First-principles data

Compound	Case	Functional	Remark	Result
I atom adsorbed on the Al/Sc-terminated (111) surface of Al3Sc	-	rev-vdW-DF2	-	zero-point energy change on adsorption 0.01 eV; net Bader charge on the adsorbate -0.63 e; work function change on adsorption (one adsorbate per 1.16 nm²) 0.05 eV; highest harmonic wavenumber of the adsorbate 103 cm-1
Al(C2H5)F2 adsorbate on RuAl(100), Al-terminated	-	rev-vdW-DF2	-	zero-point energy change on adsorption 0.01 eV; net Bader charge on the adsorbate -0.47 e; work function change on adsorption (one adsorbate per 1.07 nm²) 0.31 eV; highest harmonic wavenumber of the adsorbate 2978 cm-1
Cu(P(CH3)3)Cp adsorbed on Al-terminated θ-CuAl2(001)	-	rev-vdW-DF2	-	zero-point energy change on adsorption -0.01 eV; net Bader charge on the adsorbate -1.20 e; work function change on adsorption (one adsorbate per 1.83 nm²) -0.69 eV; highest harmonic wavenumber of the adsorbate 3126 cm-1
atomic Br adsorbed on N-terminated ε-TaN(10-11)	-	rev-vdW-DF2	-	zero-point energy change on adsorption 0.02 eV; net Bader charge on the adsorbate -0.57 e; work function change on adsorption (one adsorbate per 1.12 nm²) 0.14 eV; highest harmonic wavenumber of the adsorbate 163 cm-1
SiH2F2 adsorbate on TaSi2(10-12), Si-terminated	-	rev-vdW-DF2	-	zero-point energy change on adsorption -0.02 eV; net Bader charge on the adsorbate -0.68 e; work function change on adsorption (one adsorbate per 1.53 nm²) 0.22 eV; highest harmonic wavenumber of the adsorbate 1512 cm-1
Al(dmap)I2 adsorbed on Al/Ni-terminated NiAl(110)	dmap: 1-dimethylamino-2-propoxide	rev-vdW-DF2	a bond is so stretched that an adsorbate may be little more than its pieces; some starts fell apart, so it may be short-lived	zero-point energy change on adsorption -0.01 eV; net Bader charge on the adsorbate -0.37 e; work function change on adsorption (one adsorbate per 1.64 nm²) -0.79 eV; highest harmonic wavenumber of the adsorbate 3056 cm-1
MoOCl4 on the (321) surface of molybdenum	-	rev-vdW-DF2	-	zero-point energy change on adsorption 0 eV; net Bader charge on the adsorbate -2.13 e; work function change on adsorption (one adsorbate per 1.11 nm²) 0.71 eV; highest harmonic wavenumber of the adsorbate 602 cm-1
Ti(N(CH3)2)4 adsorbed on Si-terminated C54-TiSi2(111)	-	rev-vdW-DF2	-	zero-point energy change on adsorption 0.16 eV; net Bader charge on the adsorbate -0.59 e; work function change on adsorption (one adsorbate per 1.82 nm²) -1.10 eV; highest harmonic wavenumber of the adsorbate 3033 cm-1
surface-bound Al(CH3CH(CH3)O)I2 on Al3Ti (110), Al-terminated	-	rev-vdW-DF2	-	zero-point energy change on adsorption 0.01 eV; net Bader charge on the adsorbate -1.17 e; work function change on adsorption (one adsorbate per 1.4 nm²) -0.02 eV; highest harmonic wavenumber of the adsorbate 3022 cm-1
Al(Me-amd)(CH3)2 adsorbed on Ru(10-15)	Me-amd: N,N'-dimethylacetamidinate	rev-vdW-DF2	some starts fell apart, so it may be short-lived	zero-point energy change on adsorption 0 eV; net Bader charge on the adsorbate 0.26 e; work function change on adsorption (one adsorbate per 1.35 nm²) -1.28 eV; highest harmonic wavenumber of the adsorbate 3059 cm-1
SiCl4 surface species on an WSi2(112) slab (tetragonal, Si-terminated)	-	rev-vdW-DF2	-	zero-point energy change on adsorption 0.02 eV; net Bader charge on the adsorbate -0.04 e; work function change on adsorption (one adsorbate per 1.24 nm²) -0.09 eV; highest harmonic wavenumber of the adsorbate 594 cm-1
cyclo-CH2CH2CH2CH2CH2 adsorbed on Ir(111)	-	rev-vdW-DF2	-	zero-point energy change on adsorption -0.08 eV; net Bader charge on the adsorbate 0.07 e; work function change on adsorption (one adsorbate per 1.03 nm²) -0.78 eV; highest harmonic wavenumber of the adsorbate 2998 cm-1
CH3I adsorbed on Ni-terminated δ-Ni2Si(100) (axes b < a < c)	-	rev-vdW-DF2	-	zero-point energy change on adsorption 0.02 eV; net Bader charge on the adsorbate 0.17 e; work function change on adsorption (one adsorbate per 1.05 nm²) -0.86 eV; highest harmonic wavenumber of the adsorbate 3108 cm-1
CH3 adsorbed on IrAl(110) exposing both Al and Ir atoms	-	rev-vdW-DF2	-	zero-point energy change on adsorption 0.16 eV; net Bader charge on the adsorbate -0.19 e; work function change on adsorption (one adsorbate per 1.02 nm²) -0.11 eV; highest harmonic wavenumber of the adsorbate 3035 cm-1
cyclo-CH2CH2CH2CH2CH2CH2CH2CH2 adsorbed on Rh(111)	-	rev-vdW-DF2	-	zero-point energy change on adsorption -0.08 eV; net Bader charge on the adsorbate 0.04 e; work function change on adsorption (one adsorbate per 1.01 nm²) -0.85 eV; highest harmonic wavenumber of the adsorbate 2974 cm-1
Mo/N-terminated β-Mo2N(001) with adsorbed CO2	-	rev-vdW-DF2	-	zero-point energy change on adsorption 0 eV; net Bader charge on the adsorbate -1.19 e; work function change on adsorption (one adsorbate per 1.08 nm²) 0.56 eV; highest harmonic wavenumber of the adsorbate 1216 cm-1
CH3CH2CH2CH3 adsorbed on NiSi(111) exposing both Ni and Si atoms	-	rev-vdW-DF2	-	zero-point energy change on adsorption 0 eV; net Bader charge on the adsorbate -0.05 e; work function change on adsorption (one adsorbate per 1.16 nm²) -0.17 eV; highest harmonic wavenumber of the adsorbate 2999 cm-1
CpH adsorbed on Si-terminated CoSi2(111)	-	rev-vdW-DF2	-	zero-point energy change on adsorption 0.05 eV; net Bader charge on the adsorbate -1.18 e; work function change on adsorption (one adsorbate per 1.12 nm²) -0.75 eV; highest harmonic wavenumber of the adsorbate 3068 cm-1
SiF3I adsorbate on NiSi2(111), Si-terminated	-	rev-vdW-DF2	-	zero-point energy change on adsorption 0.02 eV; net Bader charge on the adsorbate -0.03 e; work function change on adsorption (one adsorbate per 1.15 nm²) 0.00 eV; highest harmonic wavenumber of the adsorbate 944 cm-1
SiF3I surface species on an MoSi2(112) slab (tetragonal, Si-terminated)	-	rev-vdW-DF2	-	zero-point energy change on adsorption 0.02 eV; net Bader charge on the adsorbate -0.04 e; work function change on adsorption (one adsorbate per 1.24 nm²) 0.09 eV; highest harmonic wavenumber of the adsorbate 942 cm-1
SiO adsorbed on Si-terminated Mo5Si3(110)	-	rev-vdW-DF2	-	zero-point energy change on adsorption 0.05 eV; net Bader charge on the adsorbate -0.49 e; work function change on adsorption (one adsorbate per 1.01 nm²) -0.04 eV; highest harmonic wavenumber of the adsorbate 623 cm-1
NO adsorbed on Sc/Si-terminated ScSi(010) (axes c < a < b)	-	rev-vdW-DF2	-	zero-point energy change on adsorption 0.01 eV; net Bader charge on the adsorbate -2.16 e; work function change on adsorption (one adsorbate per 1.16 nm²) 0.28 eV; highest harmonic wavenumber of the adsorbate 573 cm-1
Al(iPr-amd)I2 adsorbed on Al/Co-terminated CoAl(110)	iPr-amd: N,N'-diisopropylacetamidinate	rev-vdW-DF2	an adsorbate has partly split	zero-point energy change on adsorption 0 eV; net Bader charge on the adsorbate 0.23 e; work function change on adsorption (one adsorbate per 1.6 nm²) -1.22 eV; highest harmonic wavenumber of the adsorbate 3091 cm-1
CH2CNH on the (111) surface of copper	-	rev-vdW-DF2	-	zero-point energy change on adsorption 0.05 eV; net Bader charge on the adsorbate -0.67 e; work function change on adsorption (one adsorbate per 0.9 nm²) -0.44 eV; highest harmonic wavenumber of the adsorbate 3259 cm-1